We ran B3LYP-D4/C-PCM with 12 explicit outer waters on the neutral complex [Ce(C3H2O4)2(H2O)4] in water (square antiprismatic, singlet, ligand bound by 4 carboxyl O; ligand, in any protonation state: malonate) and found that its mean bond length from Ce to the ligand's carboxyl O is 2.302 Å, its mean bond length from Ce to water is 2.487 Å, its number of hydrogen bonds donated to the outer waters is 7 and its number of hydrogen bonds accepted from the outer waters is 6.